DFT results

1. CrYBr6 (C2): r2SCAN+U+rVV10 effective mass of electrons 3.00 m₀
2. ZnY5 (C2/m): DFT-r2SCAN maximum integrated spin magnetization within an atomic sphere 0.30 μB
3. Sn3TlNa5 (P2_1/c): DFT-r2SCAN thallium 6s occupation number per atom 1.7, occupied Tl 6s band center relative to the valence band maximum -5.73 eV, thallium 6p occupation number per atom 2.2, occupied Tl 6p band center relative to the valence band maximum -1.55 eV, tin 5s occupation number per atom 1.6, occupied Sn 5s band center relative to the valence band maximum -6.63 eV
4. Ag6AuSb (P4/mmm), 121Sb Mössbauer spectrum: DFT-r2SCAN Sb isomer shift δ (vs. InSb) -1.53 mm/s, Sb Mössbauer quadrupole coupling constant e²qQ 2.44 mm/s, EFG Vzz (Sb) -5.57 ×10²¹ V/m², asymmetry parameter of the electric field gradient at Sb 0.00